clean Si(001)-2×1, with its top layer of Ge, reaction Si (second layer) + Ge (top layer) → Si (top layer) + Ge (second layer) (direct exchange between the top two layers; the two bonded atoms swap places directly, with no adatom or vacancy to help), 2.36 nm² cell by r2SCAN+rVV10 (remark: not checked against measurements) -> activation energy 1.80 eV, barrier for the reverse reaction 1.46 eV, E_a,overall (largest energy increase from any state to a later one) 1.80 eV
hydrogenated a-Si containing 10 atomic percent hydrogen (represented by H12Si108), reaction Si-H + H2 → Si-H + H2 of one molecule with one Si-H bond, at one 1.5 Å bond picked for a low product, with the attacked Si bonded to 1 H and 3 Si, and the leaving H to 1 Si by rev-vdW-DF2 on r2SCAN+rVV10 geometries (remark: barely checked against measurements; a learned potential made the glass; other bonds change too; probably about 0.2 eV too low, to judge by coupled cluster on molecules) -> E_act with respect to the molecule's most favorable state next to the bond 2.53 eV
W(110) (clean surface), reaction Mo(PhEt)2 → C16H19Mo* + H* (by C-H scission; Mo(PhEt)2 = bis(ethylbenzene)molybdenum) at a full inhibitor layer of 3-hexyne (bound by hexyne → C6H9* + ½ H2; 3.4 per nm²), less one molecule per cell,, cell footprint 1.48 nm² by optB88-vdW//r2SCAN+rVV10 (remark: not checked against measurements) -> barrier height measured from the adsorbed state 1.07 eV
H-covered Ge(110) surface, apart from the reacting sites, reaction SiHCl3(g) → SiCl3* + H* (dissociative adsorption) at two bonded surface atoms (bare Ge and bare Ge), cell cross-section 1.36 nm² parallel to the surface by HSE06-D3(BJ)//r2SCAN+rVV10 with a ωB97M-V cluster correction (remark: r2SCAN+rVV10 missed its lab check on barriers) -> ΔE‡ (from the adsorbed state) 1.04 eV, apparent activation energy (TS relative to the separated reactants) 0.54 eV, barrier for the reverse reaction 2.26 eV, E_a,overall (largest energy increase from any state to a later one) 1.04 eV
α-cristobalite SiO2(101) terminated by 4.9 non-geminal single silanol groups per nm², reaction O-Sn(NMe2)3* + O3 → O-Sn(NMe2)2(NMeCH2-OOOH)* (oxidant's insertion; following O-H* + Sn(NMe2)4 → O-Sn(NMe2)3* + HNMe2; the grafted Sn is bonded to one O of the surface), cell cross-section 1.63 nm² parallel to the surface by HSE06-D3(BJ)//r2SCAN+rVV10 (remark: not checked against measurements; a higher saddle may lie on the way; a lower path may exist; an electron probably moves on adsorption; one determinant describes ozone poorly; the surface has already gained unpaired spins) -> ΔE‡ (from the adsorbed state) 0.54 eV, E_a,overall (largest energy increase from any state to a later one) 0.54 eV
2×1-reconstructed Si(100) surface with each dimer atom capped by a single hydrogen atom, reaction Si-H* + SiH3(NSi2H6) → Si-NSi2H6* + SiH4 (ligand's swap with surface hydrogen), calculated in a cell of 1.18 square nanometers by r2SCAN+rVV10 (remark: not checked against measurements; the saddle covers only part of the step) -> intrinsic activation energy (adsorbed state to transition state) 1.69 eV, ΔE‡ relative to separated reactants 1.24 eV, ΔE‡_rev (adsorbed products → TS) 1.55 eV, effective activation barrier E_eff (maximum height of any state above any preceding state, desorption included) 1.69 eV
amorphous Al2O3 surface with an OH density of 7.2 nm⁻², reaction O-H* + Mo(cht)(CO)3 → O-Mo(CO)3(cht·H)* (Mo(cht)(CO)3 = tricarbonyl(cycloheptatriene)molybdenum), cell footprint 1.11 nm² by ωB97M-V//r2SCAN+rVV10 (remark: r2SCAN+rVV10 missed its lab check on barriers; a lower path may exist; one patch of a glass that a learned potential made; the slab has a lower form) -> barrier height measured from the adsorbed state 1.58 eV, apparent barrier (transition state vs. separated reactants) 0.40 eV
pristine NiO(100) surface, etch step *OH + *OH → *O + H2O(g) (H2O forming from OH and a neighbouring OH; once the site has reacted with 2 HCl), simulation cell with a 1.38 nm² cross-section parallel to the surface by r2SCAN+rVV10 (remark: not checked against measurements; no Hubbard U; the initial surface may have a lower form) -> activation energy 1.64 eV, barrier for the reverse step, starting from the adsorbed products 0.45 eV
(0001)-oriented β-Si3N4 covered by OH and NH species at respective areal densities of 6.0 and 6.0 per nm², etch step (*N)2(*NH)SiF + HCl(g) → (*N)2SiClF···*NH2 (HCl adding across the Si-N back bond (to *NH)), computational cell spanning 1.50 nm² in the surface plane by r2SCAN+rVV10 (remark: this method missed its lab check on barriers; the surface is metastable, as it has a lower form) -> barrier height ΔE‡ above the adsorbed pre-reaction complex 1.05 eV, E(TS) − E(separated reactants) 0.79 eV, back-reaction barrier from an intermediate 0.28 eV, overall activation barrier ΔE‡ (largest uphill difference between any state and a subsequent one) 1.05 eV
Cl-terminated Si(001)-(2×1) with one subsurface C atom directly below the reaction site, reaction SiH4(g) + Cl* → H* + SiH3Cl(g) (exchange with a surface group; the two bonds swap partners) at a surface Si atom, cell cross-section 2.36 nm² parallel to the surface by ωB97M-V//r2SCAN+rVV10 with a CCSD(T) cluster correction (remark: not checked against measurements) -> ΔE‡ (from the adsorbed state) 1.63 eV, apparent activation energy (TS relative to the separated reactants) 1.46 eV, ΔE‡_rev (adsorbed products) 1.77 eV, ΔE‡_overall, largest rise from any state to a subsequent one, desorption step included 1.63 eV
Mo(110) (clean surface), reaction AcOH → C2H3O2* + H* (by C-H scission; AcOH = acetic acid), cell footprint 1.12 nm² by RPBE//r2SCAN+rVV10 (remark: r2SCAN+rVV10 missed its lab check on barriers; the adsorbed molecule has a nearly broken bond) -> barrier height measured from the adsorbed state 0.81 eV
hydroxylated m-HfO2(001) with 7.6 bridging OH groups per nm², reaction O-H* + Sn(NMe2)4 → O-Sn(NMe2)3* + HNMe2 (first ligand exchange), cell cross-section 1.06 nm² parallel to the surface by rev-vdW-DF2//r2SCAN+rVV10 (remark: r2SCAN+rVV10 missed its lab check on barriers; a barrierless path may exist; crowded by its periodic images) -> ΔE‡ (from the adsorbed state) 0.01 eV, apparent activation energy (TS relative to the separated reactants) -1.66 eV, ΔE‡_rev (adsorbed products) 0.18 eV
bare TiN(100), reaction [CH3O]* + Ru(PhEt)(Et-chd) → [CH3O]Ru(PhEt)* + Et-chd (Ru(PhEt)(Et-chd) = (1-ethyl-1,4-cyclohexadiene)(ethylbenzene)ruthenium) at a full inhibitor layer of trimethoxy(propyl)silane (bound by Si(nPr)(OMe)3 → SiC5H13O2* + CH3O*; 1.7 per nm²), 1.78 nm² cell by rev-vdW-DF2//r2SCAN+rVV10 (remark: not checked against measurements; a spectator ligand has slipped on or left its metal; from a constrained structure, not a true saddle; its electronic state is in doubt) -> barrier height measured from the adsorbed state 2.57 eV
clean GaN (10-10), reaction Mg(C5H5)2(g) → MgC5H5* + C5H5* (dissociative adsorption; MgC5H5 goes to the N atom and C5H5 to the Ga atom) at two top atoms that surface each other across a trough (bare Ga and bare N), cell cross-section 1.32 nm² parallel to the surface by ωB97M-V//r2SCAN+rVV10 (remark: r2SCAN+rVV10 missed its lab check on barriers; a higher saddle may lie on the way; a lower path may exist; crowded by its periodic images; the saddle covers only a later part of the step) -> activation barrier from the start of the path 0.36 eV, apparent activation energy (TS relative to the separated reactants) -2.40 eV, barrier for the reverse reaction 0.16 eV
Ru(0001) (clean surface), reaction CCTBA → Co2(CO)6* + C6H10* (CCTBA = dicobalt hexacarbonyl tert-butylacetylene), cell footprint 1.01 nm² by optB88-vdW//r2SCAN+rVV10 (remark: r2SCAN+rVV10 missed its lab check on barriers; a higher saddle may lie on the way; crowded by its periodic images; the adsorbed molecule has a nearly broken bond; the saddle covers only part of the step; the saddle may be that of another motion) -> barrier height measured from the adsorbed state 0.54 eV
(01-12) surface of α-AlF3 at its pentacoordinate site, ligand transfer F* + SiCl2(CH3)2 → Cl* + SiFCl(CH3)2, which hands Cl to a top Al atom (originally bonded to 5 F), simulation cell with a 1.92 nm² cross-section parallel to the surface by ωB97M-V//r2SCAN+rVV10 (remark: r2SCAN+rVV10 missed its lab check on barriers) -> barrier height measured from the adsorbed state 0.32 eV, energy of the transition state relative to the isolated reactants -0.68 eV, barrier for the reverse step, starting from the adsorbed products 0.53 eV
H-covered In0.5Ga0.5P(001)-2×2, reaction InCH3(g) + H* → InH(CH3)* (insertion in a surface bond) at a surface P atom, one H on each dimer, 1.28 nm² cell by HSE06-D3(BJ)//r2SCAN+rVV10 (remark: not checked against measurements; one random arrangement of the alloy) -> ΔE‡ (from the adsorbed state) 0.89 eV, apparent activation energy (TS relative to the separated reactants) -0.12 eV, barrier for the reverse reaction 1.24 eV
fluorinated β-Ga2O3(010), with 11.6 F per nm², ligand transfer F* + AlCl(CH3)2 → CH3* + AlFCl(CH3), which hands CH3 to a top Ga atom (originally bonded to 3 F and 2 O), 1.37 nm² cell by rev-vdW-DF2//r2SCAN+rVV10 (remark: r2SCAN+rVV10 missed its lab check on barriers; a higher saddle may lie on the way; the saddle covers only a later part of the step; the saddle may be that of another motion; the surface is metastable, as it has a lower form) -> activation barrier relative to the initial state 0.07 eV, energy of the transition state relative to the isolated reactants -2.21 eV, max_(i<j) (E_j − E_i) along the reaction path, including desorption 1.28 eV
Cu(111) (clean surface), reaction Mo(MeCp)(CO)2(NO) → C8H6MoNO3* + H* (by C-H scission; Mo(MeCp)(CO)2(NO) = dicarbonyl(methylcyclopentadienyl)(nitrosyl)molybdenum), cell footprint 0.88 nm² by RPBE//r2SCAN+rVV10 (remark: r2SCAN+rVV10 missed its lab check on barriers; a lower path may exist) -> barrier height measured from the adsorbed state 1.73 eV, apparent barrier (transition state vs. separated reactants) 2.92 eV
(110) MgF2, ligand transfer F* + Si(CH3)4 → CH3* + SiF(CH3)3, which hands CH3 to a top Mg atom (originally bonded to 5 F), simulation cell with a 1.58 nm² cross-section parallel to the surface by r2SCAN+rVV10 (remark: this method missed its lab check on barriers) -> barrier height measured from the adsorbed state 2.52 eV, energy of the transition state relative to the isolated reactants 1.58 eV, barrier for the reverse step, starting from the adsorbed products 0.66 eV, max_(i<j) (E_j − E_i) along the reaction path, including desorption 2.52 eV
Pt(111) (clean surface), reaction SiMe3(NMe2) → SiMe3* + NMe2* (SiMe3(NMe2) = (dimethylamino)trimethylsilane), cell footprint 1.07 nm² by r2SCAN+rVV10 (remark: this method missed its lab check on barriers; its electronic state is in doubt) -> barrier height measured from the adsorbed state 0.98 eV, apparent barrier (transition state vs. separated reactants) -0.57 eV
hydroxylated monoclinic ZrO2(-111), with 4.5 bridging OH per nm², reaction BuSH → SBu* + H* (by S-H scission; BuSH = butanethiol), 1.33 nm² cell by rev-vdW-DF2//r2SCAN+rVV10 (remark: r2SCAN+rVV10 missed its lab check on barriers; includes a rearrangement of the surface) -> barrier height measured from the adsorbed state 0.19 eV
clean Si(001)-(2×1) surface with Ge as the topmost atomic layer, reaction Sb (adatom) + Ge (top layer) → Sb (top layer) + Ge (adatom) (an adatom's exchange into the top layer), cell cross-section 2.36 nm² parallel to the surface by rev-vdW-DF2//r2SCAN+rVV10 (remark: not checked against measurements) -> activation energy 0.69 eV, barrier for the reverse reaction 0.79 eV
bare Co(0001), reaction [C5H7O2]* + MoO2Cl2 → Cl* + [C5H7O2]MoO2Cl* at a full inhibitor layer of acetylacetone (enol) (bound by Hacac → C5H7O2* + ½ H2; 2.7 per nm²), 1.47 nm² cell by optB88-vdW//r2SCAN+rVV10 (remark: not checked against measurements; a structure isn't fully relaxed; from a constrained structure, not a true saddle; the adsorbed precursor is ionized, so this holds only at about one per cell) -> barrier height measured from the adsorbed state 0.43 eV
AlN(0001) slab in which three of every four top aluminum atoms carry NH2 and the fourth carries NH3, reaction MoO2Br2 → MoO2Br2* (in which the surface's N-H bond parts), cell footprint 1.00 nm² by rev-vdW-DF2//r2SCAN+rVV10 (remark: r2SCAN+rVV10 missed its lab check on barriers; includes a surface proton's move; the polar slab has an unscreened field) -> barrier height measured from the adsorbed state 0.73 eV
fluorinated anatase TiO2(001), with 4.7 terminal F per nm², etch step HF(g) → F (on 1 Ti) + H (on 1 O) (HF splitting its H-F bond, starting over Ti and O), simulation cell with a 1.28 nm² cross-section parallel to the surface by ωB97M-V//r2SCAN+rVV10 (remark: not checked against measurements) -> barrier height measured from the adsorbed state 0.11 eV, energy of the transition state relative to the isolated reactants -0.21 eV, reverse activation barrier, E_a,rev 0.67 eV, E_a,overall (largest rise from any state to a later one) 0.11 eV
amorphous WO3 with 4.1 OH/nm² (model of the native oxide on W), reaction MoOCl4 → MoOCl3* + Cl*, cell footprint 1.46 nm² by HSE06-D3(BJ)//r2SCAN+rVV10 (remark: r2SCAN+rVV10 missed its lab check on barriers; one patch of a glass that a learned potential made) -> barrier height measured from the adsorbed state 0.74 eV, apparent barrier (transition state vs. separated reactants) -0.39 eV